DFT results

Al(Hf)–Al(Hf) in monoclinic HfO₂ was studied in PBE0, where its complex binding energy (Al(Hf)⁰ + Al(Hf)⁰ ⇌ (Al(Hf)–Al(Hf))⁰, energy released on pairing) equals 1.85 eV and its complex binding energy (Al(Hf)⁻¹ + Al(Hf)⁻¹ ⇌ (Al(Hf)–Al(Hf))⁻², energy released on pairing) equals -0.02 eV.